Simulation summary

a-HfO2 (6.7 OH/nm²), surface Hf atom (bonded to 6 O, and to O of the adsorbate; 3.3 Å below the adsorbate-free surface's top heavy atom) beside intact adsorbed tBuOH, coverage 0.84 per nm² by PBEsol ΔSCF on r2SCAN+rVV10 geometries (remark: its lab check passed, but had no case like this; one small patch, and a learned potential made the glass; less sure for a transition metal in a compound) → XPS chemical shift of Hf 4f7/2 from the substrate component 0.27 eV